crystal	space group	case	theory	remark	result
rhombohedral Ti₄Rh₃	R3̄	neutral vacant titanium site (next to 7 Rh and 1 Ti), 28-atom simulation cell	optB88-vdW	-	density of states within about 0.4 eV of the Fermi level 1.024 states/eV per atom
monoclinic Sc₂Al₃SiGe	Cm	-	BEEF-vdW	-	density of states within about 0.4 eV of the Fermi level 0.316 states/eV per atom; energy of mixing from Sc2Al3Ge2 and Sc2Al3Si2 in the C2/m structure 5.406 meV/atom
tetragonal YLu₅Ru₄Ni₂	I4/mmm	-	vdW-DF2	-	density of states within about 0.4 eV of the Fermi level 0.497 states/eV per atom
monoclinic ordered Sn₀.₃Ge₀.₆Si₀.₁	Cm	antimony dopant on a germanium site (site 2 of 6), substitution level 1/18	HSE06	-	density of states within about 0.4 eV of the Fermi level 0.162 states/eV per atom
cubic Na₁₆Ba₆N	Im3̄m	neutral barium self-interstitial, 46-atom simulation cell	r²SCAN	-	density of states within about 0.4 eV of the Fermi level 0.748 states/eV per atom
tetragonal Hf₂PdNi₃Al₂	P4̄m2	neutral nickel on the hafnium site, 32-atom simulation cell	LDA	-	density of states within about 0.4 eV of the Fermi level 0.637 states/eV per atom
tetragonal ScRhPt₂	P4/mmm	neutral vacant platinum site, 32-atom simulation cell	SOGGA11	-	density of states within about 0.4 eV of the Fermi level 0.849 states/eV per atom
rhombohedral SnGe₃Si₁₀	R3m	antimony dopant on a germanium site (site 2 of 3), substitution level 1/9	SOGGA	-	density of states within about 0.4 eV of the Fermi level 0.166 states/eV per atom
tetragonal Ti₂Si	I4/mcm	-	r²SCAN	-	density of states within about 0.4 eV of the Fermi level 0.538 states/eV per atom
orthorhombic ordered AgGaTe₁.₅Se₀.₅	Fmm2	-	N12	-	density of states within about 0.4 eV of the Fermi level 0.131 states/eV per atom; energy of mixing from AgGaTe2 and AgGaSe2 in the P-4m2 structure 8.437 meV/atom
tetragonal MnNiZn₆	P4/mmm	neutral vacant manganese site, 32-atom simulation cell	r²SCAN	-	density of states within about 0.4 eV of the Fermi level 0.327 states/eV per atom; spin polarisation near the Fermi level -11.58 %; net spin moment of the cell 10.02 μB; largest spin moment on one atom 3.696 μB
tetragonal V₂Ir₃Zn	P4/mmm	aluminum dopant on a zinc site, substitution level 1/4	LDA	-	density of states within about 0.4 eV of the Fermi level 0.838 states/eV per atom
trigonal CaY₃Pt₈	P3m1	neutral vacant yttrium site (next to 12 Pt and 4 Y), 36-atom simulation cell	HSE06	-	density of states within about 0.4 eV of the Fermi level 0.443 states/eV per atom
tetragonal Sr₂Zn₄AlSn₃	P4̄m2	yttrium dopant on a strontium site, substitution level 1/8	HSE06	-	density of states within about 0.4 eV of the Fermi level 0.188 states/eV per atom
orthorhombic MgTiOs₂	Cmmm	-	r²SCAN	-	density of states within about 0.4 eV of the Fermi level 0.881 states/eV per atom; shear modulus (Hill average) 88.23 GPa; Young's modulus (Hill average) 228.7 GPa; Poisson's ratio (Hill average) 0.296; longitudinal speed of sound in a polycrystal 4.899 km/s; transverse speed of sound in a polycrystal 2.638 km/s
rhombohedral CoAuSn₆	R3̄	iron dopant on a cobalt site, substitution level 1/4	r2SCAN+rVV10	doubtful	density of states within about 0.4 eV of the Fermi level 0.465 states/eV per atom